At the PBEsol on HSE06 geometries level, the Sc-Ta pair (Sc_Zr–Ta_Zr) in monoclinic zirconium oxide (charge -1, spin 1/2, about C1 symmetry, nucleus: Zr with 7 O at 2.05 to 2.28 Å, 3.45 Å from the atom with the most spin) (remark: not checked against measurements) shows a quadrupole coupling eQVzz/h of ⁹¹Zr of -21.8 MHz.